Simulation summary

With PBE0, we obtain for CuBiO2 (space group P21/m) a calculated band gap of 2.56 eV. With GGA-PBEsol, we obtain for Hf3GeO (space group Cmcm) (-1.2% uniaxial strain along [100]) a volume of 15.8 Å³ per atom. Calculations on La$_2$Co$_2$Si (space group R$\bar{3}$m) with MACE-MPA-0 (machine-learned potential) yield a volume of 22.8 Å³ per atom. Calculations on ScAgTeSe (space group P2/m) with HSE yield a calculated smallest direct gap of 1.028 eV. Calculations on V2WO8 (space group Cmm2) (-1% biaxial strain in the (001) plane) with r²SCAN yield a longest distance from V to its first shell of neighbours of 1.987 Å and a strain normal to the (001) plane of 1.523 %. Calculations on ordered Cd$_{0.2}$Zn$_{0.8}$S$_{0.4}$Se$_{0.6}$ (space group I$\bar{4}$m2) with PBEsol+D3(BJ) (remark: without LO-TO splitting) yield a highest zone-center phonon frequency of 321 cm⁻¹. Calculations on SnPtO$_4$ (space group Cmmm) (-1.5% biaxial strain in the (100) plane) with HSE yield a volume of 11.1 Å³ per atom. Calculations on ordered Cs$_2$AgP$_{0.5}$As$_{0.5}$ (space group Amm2) with HSE yield a longest distance from Cs to its first shell of neighbours of 4.451 Å.